First-principles data

According to DFT (PBEsol), monoclinic CaAsN (space group P21/m) has a lowest optical phonon at the zone centre (negative if imaginary) of 82.17 cm⁻¹. At the EAM (force field) level, orthorhombic Pd4Au (space group Immm) (+1.5% equibiaxial strain in (010), other strain components zero) shows a lowest optical phonon at the zone centre (negative if imaginary) of 54.82 cm⁻¹. According to DFT (PBEsol), hexagonal Zr3IrNi2Zn3 (space group P-62m) has a lowest optical phonon at the zone centre (negative if imaginary) of 98.99 cm⁻¹, a resistivity from phonons at 300 K (in the basal plane) of 56.68 μΩ cm, a resistivity from phonons at 300 K (along c) of 54.31 μΩ cm, an electron-phonon coupling constant λ of 0.547 and an electrons' mean free path at 300 K of 3.037 nm. According to DFT (PBEsol), tetragonal W2RhCu (space group I4/mmm) has a lowest optical phonon at the zone centre (negative if imaginary) of 122.0 cm⁻¹, a resistivity from phonons at 300 K (in the basal plane) of 41.21 μΩ cm, a resistivity from phonons at 300 K (along c) of 99.85 μΩ cm, an electron-phonon coupling constant λ of 1.609 and an electrons' mean free path at 300 K of 2.040 nm. According to DFT-LDA, tetragonal ZrTiAu (space group I4mm) has a lowest optical phonon at the zone centre (negative if imaginary) of 119.8 cm⁻¹. According to MEAM (force field), A15 V3Pt (space group Pm-3n) (+1.6% biaxial strain in the (001) plane) has a lowest optical phonon at the zone centre (negative if imaginary) of 100.6 cm⁻¹. At the hybrid DFT (HSE06) level, hexagonal KLuO2 (space group P63/mmc) (shear strain of +4.5% between the [1-100] and [11-20] directions) shows a lowest optical phonon at the zone centre (negative if imaginary) of 39.37 cm⁻¹. According to GAM, NaBiTe2 (space group R-3m) has a lowest optical phonon at the zone centre (negative if imaginary) of 29.33 cm⁻¹. At the HSE06+D3(BJ) level, monoclinic MgPb2I6 (space group C2/m) (uniaxial strain ε = +3% along [010]) shows a lowest optical phonon at the zone centre (negative if imaginary) of 11.52 cm⁻¹. At the DFT (r2SCAN) level, In5N4P (space group R3m) shows a lowest optical phonon at the zone centre (negative if imaginary) of 39.18 cm⁻¹. According to r²SCAN+D3(BJ)-ATM, Ca2Ga4SO7 (space group R3m) has a lowest optical phonon at the zone centre (negative if imaginary) of 59.06 cm⁻¹, a mean electronic relative permittivity of 4.131, a long-wavelength refractive index (mean over directions) of 2.033 and a birefringence (extraordinary less ordinary index) of 0.026. According to DFT (r2SCAN), Ag2ZnPbTe4 (space group I-42m) has a lowest optical phonon at the zone centre (negative if imaginary) of 32.20 cm⁻¹. According to hybrid DFT (HSE06), orthorhombic Na3PS4 (space group Pmn21) (lattice parameters set to Ag3PS4 values) has a lowest optical phonon at the zone centre (negative if imaginary) of 53.73 cm⁻¹. At the DFT-LDA level, trigonal NiCu2 (space group P-3m1) shows a lowest optical phonon at the zone centre (negative if imaginary) of 111.0 cm⁻¹. At the MACE-MPA-0+D3(BJ) (machine-learned potential) level, trigonal InGa7Se6S2 (space group P3m1) (uniaxial strain ε = -1% along [11-20]) shows a lowest optical phonon at the zone centre (negative if imaginary) of 10.96 cm⁻¹. According to DFT (PBEsol), Ni3Ag3O4 (space group R-3m) (remark: doubtful) has a lowest optical phonon at the zone centre (negative if imaginary) of 64.03 cm⁻¹.